DFT results

* H6Na2O6Sn, nanosheet: PBEsol+D3(BJ) electron effective mass 0.58 electron masses
* Co2NiPd [P21/m], biaxial ε∥ = -1%, (100) plane: PET-OMat-S (machine-learned potential) energy relative to the unstrained cell 2.532 meV/atom, mean in-plane stress, positive in tension -3.377 GPa
* In3PSb2 [I-4m2], biaxial ε∥ = +1.5%, (001) plane: PBE (remark: without LO-TO splitting) highest zone-center phonon 253 cm⁻¹
* GaInSeTe [R3m]: PBE+D3(BJ) (remark: doubtful) elastic constant C44 12.56 GPa, Poisson's ratio (Hill average) 0.243